Calculated properties

triclinic GeMo31O47N [P1]
functional: r²SCAN+U
B_0: 197 GPa

orthorhombic NaGeB3O7 [Pna21]
functional: DFT-r2SCAN
enthalpy of formation: -2.35 eV per atom

rhombohedral BP (boron phosphide) [R3m]
functional: the study of doping limits (r²SCAN, against HSE06's band edges)
p-type Fermi-level pinning energy above the valence-band maximum: -0.99 eV
n-type dopability limit below the conduction-band minimum (CBM): -0.67 eV

cubic Ni3IrO4 [Pm-3m]
functional: DFT-r2SCAN
G: 45 GPa
Young's modulus of elasticity: 125 GPa

chalcopyrite InAlAs2 [I-42d]
functional: HSE06 with spin-orbit coupling where it matters, averaged at 300 K, over all directions
⟨m_h*⟩ (HSE06): 0.51 mₑ

orthorhombic VFePt2 [Pmmn]
functional: DFT-r2SCAN
G: 102 GPa
Young's modulus of elasticity: 263 GPa

α-vanadyl sulfate
functional: r²SCAN+U+rVV10
remark: the magnetic order is undecided
magnetization M: 0.14 μ_B/atom

rhombohedral Zn3WO6 [R3]
functional: r²SCAN+rVV10
B_0: 156 GPa

MnF2 [Fm-3m]
functional: r²SCAN+U
G: 37 GPa
Young's modulus of elasticity: 101 GPa
experiment: MnF2 (rutile, P42/mnm): shear modulus 30.84 GPa (298 K, Hill average from single-crystal elastic constants, resonance)

triclinic Yb2ScTaO6 [P-1]
functional: DFT-r2SCAN
mean atomic volume: 13.2 Å³/atom

tetragonal ScCoGa5 (001) [P4/mmm], non-spin-polarized
functional: DFT-r2SCAN
surface formation energy: 1.25 J m⁻²

trigonal GaTa4Se9 [P3m1]
functional: r²SCAN+D4
enthalpy of formation: -0.72 eV per atom

orthorhombic Ba3SrTi6HO13 [Cmmm]
functional: DFT-r2SCAN
γ (most stable face and termination): 0.40 J m⁻²

tetragonal KMo4O6 [P4/mbm]
functional: DFT-PBEsol
B_0: 162 GPa

monoclinic TlAlS2 [C2/c]
functional: DFT-r2SCAN
enthalpy of formation: -1.05 eV per atom

monoclinic RuTa4Te4 [C2/c]
functional: DFT-r2SCAN
volumetric mass density: 8.48 g/cm3
cohesion energy: 5.66 eV per atom
electronic density of states at the Fermi level N(E_F): 0.239 per eV per atom

trigonal Ta14InGa3SnC10 [P3m1]
functional: DFT-r2SCAN
B_0: 217 GPa

trigonal BaY3Si8CN13 [P3]
functional: r²SCAN0
enthalpy of formation: -1.48 eV per atom

tetragonal ZnBe(CN2)2 [I-42d]
functional: DFT-HSE06
calculated band gap E_g: 4.65 eV

tetragonal TaSiAs [P4/nmm]
functional: DFT-r2SCAN
G: 109 GPa
Young's modulus of elasticity: 269 GPa

LiNbSeS [Pnma]
functional: r²SCAN+rVV10
magnetization M: 0.00 μ_B/atom

orthorhombic Cu(NO3)2 (copper(II) nitrate) [Pbca], (001) face
functional: r²SCAN+U+rVV10
surface formation energy: 0.25 J m⁻²

cubic NaSr7Al4Nb4O24 [P-43m]
functional: DFT-r2SCAN
G: 110 GPa
Young's modulus of elasticity: 275 GPa

Ga12SbP11 [Cm]
functional: r²SCAN+rVV10
magnetization M: 0.00 μ_B/atom